crystal	case	method	remark	0 K thermochemical limit for the reaction [eV]
the gas-phase dissociative electron attachment e⁻ + BMe2(NC4H8) → BMe(NC4H8) + CH3⁻	ligand: pyrrolidino	B2GP-PLYP-D3(BJ)//ωB97X-D3(BJ)	not checked against measurements	4.36
gas-phase dissociative ionization e⁻ + Ir(NMe2) → Ir + NMe2⁺ (rearranged) + 2 e⁻	-	ωB97M-V//ωB97X-D3(BJ)	not checked against measurements	8.49
amidinate-anion loss channel Mn(OH)(Me-amd) + e⁻ → Mn(OH) + Me-amd⁻ for the isolated molecule	Me-amd: N,N'-dimethylacetamidinato	ωB97M-V//ωB97X-D3(BJ)	not checked against measurements	2.21
gas-phase dissociative electron attachment e⁻ + Pt(OH)(acac) → Pt(acac)⁻ + OH	acac: acetylacetonato	r2SCAN-D4//ωB97X-D3(BJ)	not checked against measurements	2.45
gas-phase dissociative electron attachment e⁻ + V(NtBu)Cl3 → V(NtBu)Cl2⁻ + Cl	-	PBE0-D3(BJ)//ωB97X-D3(BJ)	not checked against measurements	1.15
the gas-phase dissociative ionization e⁻ + PCl2(hmds) → PCl(hmds) + Cl⁺ + 2 e⁻	hmds: bis(trimethylsilyl)amido	r2SCAN-D4//ωB97X-D3(BJ)	not checked against measurements	16.34
Cl-loss channel forming HfCl3(AsH3)⁻ in DEA to gaseous HfCl4(AsH3)	-	CCSD(T)//ωB97X-D3(BJ)	not checked against measurements; a ground state's spin is unsure	3.96
gas-phase ion-pair formation e⁻ + Mg(OH)(Me-amd) → Mg(OH)⁺ + Me-amd⁻ + e⁻	Me-amd: N,N'-dimethylacetamidinato	r2SCAN-D4//ωB97X-D3(BJ)	not checked against measurements	9.99
gas-phase dissociative ionization e⁻ + NbCl4(OSiMe3) → NbCl4⁺ + OSiMe3 + 2 e⁻	-	ωB97M-V//ωB97X-D3(BJ)	not checked against measurements	11.89
the gas-phase dissociative ionization e⁻ + YCl2(NiPr2) → YCl2 + NiPr2⁺ (rearranged) + 2 e⁻	-	r2SCAN-D4//ωB97X-D3(BJ)	not checked against measurements	8.48
gas-phase dissociative electron attachment e⁻ + W(CO)4(NCMe) → W(CO)4⁻ + MeCN	NCMe: acetonitrile	r2SCAN-D4//ωB97X-D3(BJ)	not checked against measurements	-0.44
gas-phase dissociative electron attachment e⁻ + NbCl5(OMe2) → NbCl5⁻ + Me2O	-	PBE0-D3(BJ)//ωB97X-D3(BJ)	not checked against measurements	-2.46
the gas-phase dissociative ionization e⁻ + AlBr3(thf) → AlBr2(thf)⁺ + Br + 2 e⁻	thf: tetrahydrofuran	CCSD(T)//ωB97X-D3(BJ)	not checked against measurements	10.17
gas-phase ion-pair formation e⁻ + CrO2Et2 → Cr(O)Et2⁺ (rearranged) + O⁻ + e⁻	-	r2SCAN-D4//ωB97X-D3(BJ)	not checked against measurements; the double hybrid and the other functionals disagree	11.32
gas-phase dissociative ionization e⁻ + Nb(O)HEt2 → NbHEt2 + O⁺ + 2 e⁻	-	CCSD(T)//ωB97X-D3(BJ)	not checked against measurements; a large triples correction	21.45
gas-phase dissociative ionization e⁻ + HfBr(NMe2) → HfBr + NMe2⁺ (rearranged) + 2 e⁻	-	r2SCAN-D4//ωB97X-D3(BJ)	not checked against measurements; the spin-orbit correction may lower a closed shell slightly too much	10.09
O-loss channel forming ReF5⁻ in DEA to gaseous ReOF5	-	CCSD(T)//ωB97X-D3(BJ)	not checked against measurements; a large triples correction	1.63
gas-phase ion-pair formation e⁻ + MnCp(CO)(NH3) → MnCp(NH3)⁻ (as loosely held pieces) + CO⁺ + e⁻	-	r2SCAN-D4//ωB97X-D3(BJ)	not checked against measurements; a ground state's spin is unsure	15.21
gas-phase dissociative electron attachment e⁻ + Sc(NEtMe)2(OH) → Sc(NEtMe)2⁻ + OH	-	r2SCAN-D4//ωB97X-D3(BJ)	not checked against measurements	4.88
gas-phase dissociative electron attachment e⁻ + Fe(C2Me2)(CO)4 → Fe(C2Me2)(CO)3⁻ + CO	C2Me2: 2-butyne	PBE0-D3(BJ)//ωB97X-D3(BJ)	not checked against measurements; the double hybrid and the other functionals disagree	-0.81
gas-phase dissociative ionization e⁻ + Si(OMe)3(dmp) → Si(OMe)3⁺ + dmp + 2 e⁻	dmp: 3-dimethylaminopropyl	r2SCAN-D4//ωB97X-D3(BJ)	not checked against measurements	9.87
gas-phase dissociative ionization e⁻ + TeCl(OSiMe3) → TeCl + OSiMe3⁺ (rearranged) + 2 e⁻	-	r2SCAN-D4//ωB97X-D3(BJ)	not checked against measurements	8.82
gas-phase dissociative ionization e⁻ + YCl2(OtBu) → YCl(OtBu) + Cl⁺ + 2 e⁻	-	r2SCAN-D4//ωB97X-D3(BJ)	not checked against measurements	18.31
gas-phase dissociative ionization e⁻ + ZrH(iPr)3 → Zr(iPr)3⁺ (rearranged) + H + 2 e⁻	-	B2GP-PLYP-D3(BJ)//ωB97X-D3(BJ)	not checked against measurements	7.95
gas-phase dissociative ionization e⁻ + Si(nPr)(OMe)3 → Si(OMe)3 + nPr⁺ (rearranged) + 2 e⁻	-	CCSD(T)//ωB97X-D3(BJ)	not checked against measurements	11.32
electron-impact ionization of gaseous MoCl5(py) with loss of a neutral Cl atom, giving the MoCl4(py)⁺ cation and 2 outgoing electrons	py: pyridine	B2GP-PLYP-D3(BJ)//ωB97X-D3(BJ)	not checked against measurements	9.82
gas-phase dissociative ionization e⁻ + TeMe(OSiMe3) → TeMe⁺ + OSiMe3 + 2 e⁻	-	r2SCAN-D4//ωB97X-D3(BJ)	not checked against measurements	10.89
the gas-phase dissociative electron attachment e⁻ + SbPhCl2 → SbCl2⁻ + Ph	-	CCSD(T)//ωB97X-D3(BJ)	not checked against measurements; a ground state's spin is unsure	1.08
gas-phase dissociative electron attachment e⁻ + VH(vinyl)3 → VH(vinyl)2⁻ (rearranged) + C2H3	-	ωB97M-V//ωB97X-D3(BJ)	not checked against measurements; unsure, as CCSD(T) disagrees	0.92
the gas-phase ion-pair formation e⁻ + PtCl2(PMe3) → PtCl(PMe3)⁺ + Cl⁻ + e⁻	-	ωB97M-V//ωB97X-D3(BJ)	not checked against measurements	7.38
the gas-phase dissociative ionization e⁻ + LaCl3(thf) → LaCl2(thf) + Cl⁺ + 2 e⁻	thf: tetrahydrofuran	r2SCAN-D4//ωB97X-D3(BJ)	not checked against measurements	18.57
the gas-phase dissociative electron attachment e⁻ + PMe2(OtBu) → PMe2 + OtBu⁻	-	CCSD(T)//ωB97X-D3(BJ)	not checked against measurements	1.85